Calculated properties

Q: What does DFT (PBEsol) give for As3 Sc4 Se1 (space group Cmmm, No. 65) (in the Sc4Sb3Se lattice)?
A: The DOS near EF (about ±0.2 eV) is 0.319 states/eV per atom.

Task: estimate the HSE12s result for α-Sn (space group Fd-3m) (+4.5% shear strain between [110] and [001]).
Answer: DOS near EF (about ±0.2 eV) 0.026 states/eV per atom

Q: What does PBEsol+SOC give for Ir2Cu2Ni (space group R-3m)?
A: The DOS near EF (about ±0.2 eV) is 0.941 states/eV per atom, the highest spin moment of any atom is 0.055 Bohr magnetons and the largest absolute orbital contribution to an atom's magnetic moment is 0.007 Bohr magnetons.

Q: What does mBEEF give for ordered GdNiGe0.5Si0.5 (space group P-6m2, No. 187)?
A: The DOS near EF (about ±0.2 eV) is 0.782 states/eV per atom, the spin polarisation of the electronic states near the Fermi level is -26.02 % and the highest spin moment of any atom is 6.931 Bohr magnetons.

Q: What does hybrid DFT (HSE06) give for Cu4 Ir1 Ta1 (space group F-43m, No. 216)?
A: The DOS near EF (about ±0.2 eV) is 0.076 states/eV per atom.

Task: estimate the hybrid DFT (HSE06) result for Ti3HfCu2 (space group P4/mmm) (on the lattice of Sc3HfCu2).
Answer: DOS near EF (about ±0.2 eV) 0.622 states/eV per atom, spin polarisation of the electronic states near the Fermi level -4.69 % and highest spin moment of any atom 1.423 Bohr magnetons

Task: estimate the SCAN+rVV10 result for Al1 Mo1 Ru2 (space group P4/mmm, No. 123).
Answer: DOS near EF (about ±0.2 eV) 0.528 states/eV per atom and mean magnitude of the group velocity on the Fermi surface 5.314 10⁵ m/s

Task: estimate the HSE03+SOC result for Al4 Ni2 Ta1 Ti1 (space group Pmm2, No. 25) (-3% strain along the [001] axis, no transverse cell relaxation).
Answer: DOS near EF (about ±0.2 eV) 0.439 states/eV per atom, E(ε) − E(0) 10.52 meV per atom and stress along the uniaxial loading direction (positive for tension) -8.241 GPa

Q: What does LAK give for Co2 Si2 Zn1 (space group P4/mbm, No. 127)?
A: The DOS near EF (about ±0.2 eV) is 0.310 states/eV per atom.

Q: What does vdW-DF3-opt2 give for C2 N1 Nb1 Ti2 (space group P3m1, No. 156)?
A: The DOS near EF (about ±0.2 eV) is 0.344 states/eV per atom.

Task: estimate the DFT (r2SCAN) result for Cu1 Ni1 P1 (space group F-43m, No. 216).
Answer: DOS near EF (about ±0.2 eV) 0.550 states/eV per atom, mean magnitude of the group velocity on the Fermi surface 6.727 10⁵ m/s, GH 60.78 GPa, Young's modulus (Voigt–Reuss–Hill average) 162.0 GPa, elastic stiffness coefficient c11 228.9 GPa and elastic stiffness coefficient c12 127.9 GPa

Task: estimate the BEEF-vdW result for C2 Nb4 P1 Si1 (space group P-6m2, No. 187).
Answer: DOS near EF (about ±0.2 eV) 0.364 states/eV per atom

Task: estimate the GW (G0W0@PBEsol) result for Nb1 Ru1 Si1 (space group P-6m2, No. 187).
Answer: DOS near EF (about ±0.2 eV) 0.497 states/eV per atom and mean magnitude of the group velocity on the Fermi surface 5.608 10⁵ m/s

Task: estimate the vdW-DF3-opt2 result for Ca1 Ga4 Ti2 (space group I4/mmm, No. 139) (remark: doubtful: the average over energy may be far from the value at the Fermi level itself, and can even change the other way).
Answer: DOS near EF (about ±0.2 eV) 0.798 states/eV per atom

Task: estimate the BEEF-vdW result for Co4 Si1 (space group I4/m, No. 87) (-1.5% strain applied along the [001] axis).
Answer: DOS near EF (about ±0.2 eV) 1.305 states/eV per atom, spin polarisation of the electronic states near the Fermi level -61.35 % and highest spin moment of any atom 1.239 Bohr magnetons

Task: estimate the DFT (r2SCAN) result for Cu2 Ga1 Ni2 Zr1 (space group Imm2, No. 44) ((001) in-plane biaxial strain of +0.5%).
Answer: DOS near EF (about ±0.2 eV) 0.695 states/eV per atom, E(ε) − E(0) 0.382 meV per atom and ⟨σ∥⟩ (tension positive) 0.955 GPa